First-principles data

* clean Ge(111)-2x2, adatom model, reaction BCl3(g) → BCl2* + Cl* (dissociative adsorption; BCl2 goes to the Ge rest atom and Cl to the Ge adatom) at an adatom and the nearest rest atom (bare Ge and bare Ge), periodic surface cell, 1.66 nm²: RPBE//r²SCAN+rVV10 (remark: r2SCAN+rVV10 missed its lab check on barriers) energy barrier measured from the adsorbed state 0.43 eV, apparent barrier referenced to separated reactants 0.41 eV, ΔE‡_rev 0.57 eV
* Si0.5Ge0.5(100)-(2×1) with one Cl per dimer atom, etch step (*Si)GeCl3 + Cl(g) → *Si• + GeCl4(g) (Cl• breaking the last Ge-Si back bond, from the Ge side; once the site has reacted with 2 Cl2), Ge site with initial d(Ge–Cl) = 2.17, 2.17, 2.17 Å and d(Ge–Si) = 2.52 Å, 1.22 nm² supercell: rev-vdW-DF2//r²SCAN+rVV10 (remark: r2SCAN+rVV10 missed its lab check on barriers; includes the strain of a crowded layer; one random arrangement of the alloy; semilocal DFT tends to lower or remove radicals' barriers) energy barrier from the adsorbed state 0.22 eV, overall activation barrier including product desorption (maximum energy increase from any state to a subsequent one) 0.31 eV
* bare m-HfO2(-111), reaction InMe3 → InMe2* + Me* (dissociative adsorption), slab area 1.31 nm² per cell: rev-vdW-DF2//r²SCAN+rVV10 (remark: r2SCAN+rVV10 missed its lab check on barriers; the saddle may be that of another motion) reaction barrier with respect to the adsorbed initial state 0.20 eV, E(TS) − E(separated reactants) -1.03 eV, barrier ΔE‡ to the back reaction 0.07 eV
* Si(100)-(2×1), with one Cl on each dimer atom, etch step (*Si)2(*SiCl)SnCl + Cl(g) → Sn-Cl-Si, with the radical bridging the two atoms whose bond has parted (Cl• breaking the Sn-Si back bond, from the Sn side; Sn in place of the reacting Si atom), 1.18 nm² cell: RPBE//r²SCAN+rVV10 (remark: r2SCAN+rVV10 missed its lab check on barriers; a barrierless path may exist; its electronic state is in doubt; other bonds change too; semilocal DFT tends to lower or remove radicals' barriers; the saddle may be that of another motion) energy barrier from the adsorbed state 0.32 eV, barrier for the reverse step, starting from an intermediate 1.02 eV, effective barrier, defined as the largest rise from any state to a later state 0.32 eV
* clean AlN(000-1)-(2×2) surface with Al adatoms, reaction AlCl3(g) → AlCl2* + Cl* (dissociative adsorption; AlCl2 goes to the N rest atom and Cl to the Al adatom) at an adatom and the nearest rest atom (bare Al and bare N), slab area 1.00 nm² per cell: rev-vdW-DF2//r²SCAN+rVV10 (remark: r2SCAN+rVV10 missed its lab check on barriers) reaction barrier with respect to the adsorbed initial state 0.52 eV, E(TS) − E(separated reactants) -4.51 eV, barrier ΔE‡ to the back reaction 1.19 eV
* (101) surface of α-cristobalite SiO2 with 4.9 Q³ silanols per nm², reaction O-SiH2(OH)* + H2O → O-SiH(OH)2* + H2 (co-reactant's ligand exchange; following O-H* + SiH2(NEt2)2 → O-SiH2(NEt2)* + HNEt2 and then O-SiH2(NEt2)* + H2O → O-SiH2(OH)* + HNEt2; the grafted Si is bonded to one O of the surface), slab area 1.63 nm² per cell: HSE06-D3(BJ)//r²SCAN+rVV10 (remark: r2SCAN+rVV10 missed its lab check on barriers; a higher saddle may lie on the way) reaction barrier with respect to the adsorbed initial state 1.55 eV, E(TS) − E(separated reactants) 0.79 eV, backward activation energy from the adsorbed product complex 2.01 eV
* bare monoclinic ZrO2(-111), reaction Sn(NMe2)4 → Sn(NMe2)3* + NMe2* (dissociative adsorption), 1.33 nm² cell: HSE06-D3(BJ)//r²SCAN+rVV10 (remark: r2SCAN+rVV10 missed its lab check on barriers) reaction barrier with respect to the adsorbed initial state 0.33 eV, E(TS) − E(separated reactants) -3.09 eV, barrier ΔE‡ to the back reaction 0.04 eV, overall reaction barrier, taken as the largest uphill energy difference from any earlier to any later state 0.33 eV
* hydroxylated hexagonal La2O3(0001), with 10.0 OH per nm², reaction O-H* + O-Zr(NEtMe)3* → (O)2Zr(NEtMe)2* + HNEtMe (later ligand exchange; following O-H* + Zr(NEtMe)4 → O-Zr(NEtMe)3* + HNEtMe; the grafted Zr is bonded to one O and one OH of the surface), 1.20 nm² cell: rev-vdW-DF2//r²SCAN+rVV10 (remark: r2SCAN+rVV10 missed its lab check on barriers) ΔE‡ 0.28 eV, backward barrier from the adsorbed products 0.77 eV, effective energy barrier including the desorption step (largest climb from any state to any later state) 0.68 eV
* clean wurtzite ZnO(10-10) surface, ligand transfer O* + BF3 → O-BF2* + F*, which hands F to a top Zn atom (originally bonded to 3 O), 1.34 nm^2 surface supercell: ωB97M-V//r²SCAN+rVV10 (remark: not checked against measurements; a higher saddle may lie on the way) energy barrier from the adsorbed state 0.50 eV
* β-phase Si3N4(0001) at coverages of 6.0 NH2 nm⁻² and 6.0 NH nm⁻², reaction Si-N-H* + WF6 → Si-N-WF5* + HF (next cycle's ligand exchange; following N-H* + SiCl4 → N-SiCl3* + HCl and then N-SiCl3* + NH3 → N-SiCl2(NH2)* + HCl and then N-SiCl2(NH2)* + NH3 → N-SiCl(NH2)2* + HCl and then N-SiCl(NH2)2* + NH3 → N-Si(NH2)3* + HCl; the grafted Si is bonded to one NH of the surface), slab area 1.50 nm² per cell: HSE06-D3(BJ)//r²SCAN+rVV10 with a ωB97M-V cluster correction (remark: r2SCAN+rVV10 missed its lab check on barriers) reaction barrier with respect to the adsorbed initial state 1.25 eV, E(TS) − E(separated reactants) 0.12 eV, backward activation energy from the adsorbed product complex 0.57 eV, overall E_a (max. rise from any state to a later state, incl. desorption) 1.25 eV
* amorphous SrTiO3, reaction Sr-O + NH3 → Sr-NH2 + H-O of one molecule with one Sr-O bond, at one 2.5 Å bond picked as typical, with the attacked Sr bonded to 8 O, and the leaving O to 1 Ti and 4 Sr at angles of 87°, 95°, 104° and 105° to the bond: PBE0-D3(BJ) on r²SCAN+rVV10 geometries (remark: barely checked against measurements; a learned potential made the glass; other bonds change too; probably about 0.2 eV too low, to judge by coupled cluster on molecules; the search is unsure in glasses with a metal; includes the molecule's move from another atom, where it may react more easily; the attacked bond doesn't fully break) E_TS − E(lowest state of the molecule beside the bond) 1.48 eV
* amorphous Si2N2O surface bearing 1.7 NH2 groups, 3.4 OH groups and 3.4 NH groups per square nanometer, etch step (*NH)(*O)Si(OH)2 + H2O(g) → (*NH)Si(OH)3 + *OH (H2O breaking the Si-O back bond, with a neighbouring group of the surface as the proton's relay; once the site has reacted with 1 H2O), scission of the 1.66 Å bond at the Si with starting bonds Si-O 1.62, 1.63, 1.66 Å and Si-N 1.71 Å, in-plane cell area 1.18 nm²: HSE06-D3(BJ)//r²SCAN+rVV10 (remark: r2SCAN+rVV10 missed its lab check on barriers; its edge-sharing tetrahedra may be unusually reactive; one patch of a glass that a learned potential made; one site of one small amorphous model; the surface is metastable, as it has a lower form) activation energy E_a with respect to the adsorbed reactant state 2.09 eV, ΔE‡ measured from the separated reactants 1.36 eV, backward activation energy E_a,b 0.91 eV
* otherwise bare InAs(110), reaction In(CH3)2* → InCH3* + CH3* (decomposition of an adsorbed fragment; the group's CH3 moves to a surface In atom that is three or more bonds from its site, and its In atom bonds to a surface In atom that is bonded to its site) at two bonded surface atoms (In-CH3 and As-In(CH3)2), periodic surface cell, 1.57 nm²: ωB97M-V//r²SCAN+rVV10 (remark: r2SCAN+rVV10 missed its lab check on barriers) ΔE‡ 0.75 eV, ΔE‡_rev 0.17 eV
* rutile SnO2(110) fluorinated to a coverage of 9.3 F atoms/nm², ligand transfer F* + Sn(acac)2 → acac* + SnF(acac), which hands acac to a top Sn atom (originally bonded to 5 O and 1 F), 1.29 nm^2 surface supercell: r²SCAN+rVV10 (remark: this method missed its lab check on barriers; a higher saddle may lie on the way; a lower path may exist; a structure isn't fully relaxed; crowded by its periodic images; its electronic state is in doubt; sensitive to the slab's thickness; the saddle may be that of another motion) energy barrier from the adsorbed state 3.04 eV, energy of the TS referenced to the separated reactants -0.75 eV, backward barrier from the adsorbed product state 0.64 eV
* bare Cu(111) facet, reaction N2H4 → NHNH2* + H* (dissociative adsorption), periodic surface cell, 0.88 nm²: rev-vdW-DF2//r²SCAN+rVV10 (remark: r2SCAN+rVV10 missed its lab check on barriers) energy barrier measured from the adsorbed state 1.25 eV, apparent barrier referenced to separated reactants 0.50 eV, ΔE‡_rev 1.12 eV, energetic span of the reaction path (largest rise from any state to a later one) 1.25 eV
* glassy TiO2, reaction Ti-O + H2S → Ti-SH + H-O of one molecule with one Ti-O bond, one bond selected for low E_TS, r = 1.88 Å, CN(attacked Ti) = 6 O, CN(leaving O) = 3 Ti, θ(Ti–O–Ti) = 94° and 131° relative to the bond: r²SCAN on r²SCAN+rVV10 geometries (remark: barely checked against measurements; a learned potential made the glass; other bonds change too; probably about 0.2 eV too low, to judge by coupled cluster on molecules; the search is unsure in glasses with a metal; the attacked bond doesn't fully break; a higher saddle may lie on the way) E_TS − E(lowest state of the molecule beside the bond) 0.51 eV
* a-SiO_x with x = 1.5 (simulation cell: Si44O66), reaction Si-O + NH3 → Si-NH2 + H-O of one molecule with one Si-O bond, arithmetic mean across 3 typical bonds: r²SCAN+rVV10 (remark: barely checked against measurements; the glass is a bond-switching model; probably about 0.2 eV too low, to judge by coupled cluster on molecules; at some sites it includes the molecule's move from another atom, where it may react more easily) E_TS − E(lowest state of the molecule beside the bond) 2.36 eV
* amorphous ZrF4, ligand transfer F* + Si(CH3)4 → CH3* + SiF(CH3)3, which hands CH3 to a top Zr atom (originally bonded to 6 F), 1.39 nm² cell: HSE06-D3(BJ)//r²SCAN+rVV10 (remark: r2SCAN+rVV10 missed its lab check on barriers; one site of one small amorphous model) energy barrier from the adsorbed state 1.72 eV, energy of the TS referenced to the separated reactants 1.18 eV, backward barrier from the adsorbed product state 1.31 eV, overall activation barrier including product desorption (maximum energy increase from any state to a subsequent one) 1.72 eV
* LaF3(0001) surface, ligand transfer F* + Al(CH3)2(OCH3) → OCH3* + AlF(CH3)2, which hands OCH3 to a top La atom (originally bonded to 9 F), 1.33 nm^2 surface supercell: rev-vdW-DF2//r²SCAN+rVV10 (remark: r2SCAN+rVV10 missed its lab check on barriers; a higher saddle may lie on the way; a lower path may exist; other bonds change too) energy barrier from the adsorbed state 1.16 eV, energy of the TS referenced to the separated reactants -0.80 eV, backward barrier from the adsorbed product state 0.96 eV, overall activation barrier including product desorption (maximum energy increase from any state to a subsequent one) 1.89 eV
* clean InN(10-10), reaction N2H4(g) → N2H3* + H* (dissociative adsorption; N2H3 goes to the In atom and H to the N atom) at two bonded surface atoms (bare In and bare N), 1.61 nm² cell: r²SCAN+rVV10 (remark: this method missed its lab check on barriers) energy barrier measured from the adsorbed state 0.66 eV, apparent barrier referenced to separated reactants -1.26 eV, ΔE‡_rev 1.57 eV
* H-passivated GaN(0001), except at the reaction site, reaction N2H4(g) + Cl* → N2H3* + HCl(g) (exchange with a surface group; the molecule's H atom bonds to the surface group's Cl atom, and the rest of the molecule stays on the surface) at a surface Ga atom, H coverage of 3/4 monolayer, adjacent Ga-H group, surface supercell of 1.05 nm²: HSE06-D3(BJ)//r²SCAN+rVV10 (remark: not checked against measurements; the barrier may be largely the molecule's release from another site; the products lie above the transition state; the saddle covers only part of the step) energy barrier measured from the adsorbed state 0.33 eV, apparent barrier referenced to separated reactants -1.82 eV, effective energy barrier including the desorption step (largest climb from any state to any later state) 2.36 eV
* otherwise bare InP(110), reaction AsH2* → AsH* + H* (decomposition of an adsorbed fragment; the group's H moves to a surface P atom that is three or more bonds from its site) at two bonded surface atoms (In-AsH2 and P-H), periodic surface cell, 1.47 nm²: rev-vdW-DF2//r²SCAN+rVV10 (remark: r2SCAN+rVV10 missed its lab check on barriers) ΔE‡ 1.08 eV, ΔE‡_rev 0.58 eV
* glassy Al2SiO5, reaction Si-O + HCl → Si-Cl + H-O of one molecule with one Si-O bond, one bond chosen as representative, 1.61 Å long, coordination 4 O at the attacked Si and 2 Si at the leaving O, angle at that O 144°: r²SCAN on r²SCAN+rVV10 geometries (remark: barely checked against measurements; a learned potential made the glass; other bonds change too; probably about 0.2 eV too low, to judge by coupled cluster on molecules; the search is unsure in glasses with a metal; includes the molecule's move from another atom, where it may react more easily) E_TS − E(lowest state of the molecule beside the bond) 2.80 eV
* hydroxylated α-Al2O3 (0001) with a bridging OH density of 15.3 nm⁻², reaction O-H* + Ge(NMe2)4 → O-Ge(NMe2)3* + HNMe2 (first ligand exchange), slab area 1.37 nm² per cell: r²SCAN+rVV10 (remark: this method missed its lab check on barriers) reaction barrier with respect to the adsorbed initial state 1.83 eV, E(TS) − E(separated reactants) 0.76 eV, backward activation energy from the adsorbed product complex 1.95 eV, overall E_a (max. rise from any state to a later state, incl. desorption) 1.83 eV
* HfF4(-111) surface, ligand transfer F* + AlCl(CH3)2 → Cl* + AlF(CH3)2, which hands Cl to a top Hf atom (originally bonded to 6 F), 1.78 nm^2 surface supercell: HSE06-D3(BJ)//r²SCAN+rVV10 (remark: r2SCAN+rVV10 missed its lab check on barriers; a higher saddle may lie on the way; a lower path may exist) energy barrier from the adsorbed state 0.20 eV, energy of the TS referenced to the separated reactants -1.44 eV, backward barrier from the adsorbed product state 0.14 eV
* clean (100) facet of MgO, etch step SF4(g) → F (on 1 Mg) + SF3 (on 2 Mg and 1 O), with the surface's Mg-O parted (SF4 breaking its S-F bond), supercell cross-section 1.41 nm²: rev-vdW-DF2//r²SCAN+rVV10 (remark: not checked against measurements; a barrierless path may exist; the path starts from an adduct; the saddle covers only a later part of the step) activation energy E_a with respect to the adsorbed reactant state 0.66 eV, ΔE‡ measured from the separated reactants -0.63 eV
* clean GaP(110) slab, etch step *GaCl2 + HCl(g) → *GaCl2-Cl + H (on 1 P), where Cl is shared with Ga (HCl splitting its H-Cl bond; once the site has reacted with 2 HCl), 1.25 nm^2 surface supercell: rev-vdW-DF2//r²SCAN+rVV10 (remark: not checked against measurements) E_act relative to an intermediate state 1.16 eV, energy of the TS referenced to the separated reactants -0.17 eV, barrier for the reverse step, starting from an intermediate 1.55 eV
* otherwise H-covered Al0.5Ga0.5N(0001), reaction NH3(g) + CH3* → NH2* + CH4(g) (exchange with a surface group; the molecule's H atom bonds to the surface group's C atom, and the rest of the molecule stays on the surface) at a surface Ga atom, H on three top atoms in four, a neighbouring Ga bears H, 1.02 nm² cell: rev-vdW-DF2//r²SCAN+rVV10 (remark: not checked against measurements; one random arrangement of the alloy) reaction barrier with respect to the adsorbed initial state 1.47 eV, E(TS) − E(separated reactants) -0.75 eV, backward activation energy from the adsorbed product complex 0.60 eV
* otherwise unpassivated Ge(001)-(2×1), reaction SiH2* → SiH* + H* (decomposition of an adsorbed fragment; the group's H moves to a surface Ge atom that is bonded to its site) bridging neighbouring atoms of two dimers in one row (Ge and Sn), periodic surface cell, 2.56 nm²: RPBE//r²SCAN+rVV10 (remark: r2SCAN+rVV10 missed its lab check on barriers; the surface rearranged as it relaxed) activation barrier, largest rise from a minimum to a saddle 0.87 eV
* H-saturated diamond(110), reaction NH2(g) + H* → NH3(g) (abstraction by a radical) at a surface C atom, periodic surface cell, 1.07 nm²: HSE06-D3(BJ)//r²SCAN+rVV10 with a CCSD(T) cluster correction (remark: r2SCAN+rVV10 missed its lab check on barriers) energy barrier measured from the adsorbed state 0.35 eV, apparent barrier referenced to separated reactants 0.22 eV, backward barrier from the adsorbed products 0.91 eV, effective energy barrier including the desorption step (largest climb from any state to any later state) 0.35 eV
* clean (110) facet of GaAs, etch step *Ga + *AsH2 + HCl(g) → *Ga-Cl + AsH3(g) (HCl turning AsH2 into AsH3; once the site has reacted with 2 HCl), supercell cross-section 1.35 nm²: RPBE//r²SCAN+rVV10 (remark: not checked against measurements; a lower path may exist) activation energy E_a with respect to the adsorbed reactant state 0.70 eV, ΔE‡ measured from the separated reactants 0.67 eV, backward barrier from the surface-bound products 0.42 eV
* amorphous InGaZnO4 (6.9 OH/nm²), etch step *Zn + *OH + HF(g) → *Zn-F + H2O(g) (HF turning OH into H2O, with its F going to Zn), 1.16 nm^2 surface supercell: RPBE//r²SCAN+rVV10 (remark: not checked against measurements; one patch of a glass that a learned potential made; the saddle covers only part of the step; the surface is metastable, as it has a lower form) energy barrier from the adsorbed state 0.06 eV, energy of the TS referenced to the separated reactants -0.60 eV, backward barrier from the adsorbed product state 0.05 eV